First-principles data

LAK run on Pb2CdZnSe4 [Pm], pressure: 1 GPa finished: theoretical energy gap = 1.34 eV
PBEsol run on AgSbGa2S5, 2D sheet, both in-plane lattice constants changed by -1% finished: strain-induced change in total energy = 1.547 meV/atom, mean in-plane 2D stress (positive = tensile) = -1.536 N/m